## CuInO<sub>3</sub> [R3m]
r2SCAN meta-GGA results
formation energy per atom: -1.15 eV atom⁻¹

## BiVO4 [C2]
HSE06 hybrid DFT results
formation energy per atom: -1.94 eV atom⁻¹

## InGa<sub>4</sub>As<sub>5</sub> [I-4m2]
HSE06 hybrid DFT results
formation energy per atom: -0.43 eV atom⁻¹

## CdMn<sub>2</sub>Br<sub>6</sub> [C2/m]
r²SCAN+rVV10 results
formation energy per atom: -1.37 eV atom⁻¹

## ScNiP [Pnma]
HSE06 hybrid DFT results
remark: doubtful: it includes the strain energy of another functional's geometry
formation energy per atom: -1.34 eV atom⁻¹

## La<sub>4</sub>Po<sub>3</sub>Te [Pm-3m]
BEEF-vdW results
formation energy per atom: -1.31 eV atom⁻¹

## CoFCl [P21/m], sheet, 1 layer
HSE06 hybrid DFT results
remark: doubtful: it includes the strain energy of another functional's geometry
formation energy per atom: -1.90 eV atom⁻¹

## Hf<sub>2</sub>Zr<sub>3</sub>Se<sub>4</sub>Te<sub>6</sub> [Cm], two-dimensional structure, 1 layer
r²SCAN+D3(BJ) results
formation energy per atom: -1.14 eV atom⁻¹